## tetragonal NdRh4B4 (space group P4_2/nmc, no. 137)
r²SCAN results
single-axis rms displacement u_rms (Nd, 0 K): 0.032 Å
single-axis rms displacement u_rms (Rh, 0 K): 0.034 Å
single-axis rms displacement u_rms (B, 0 K): 0.063 Å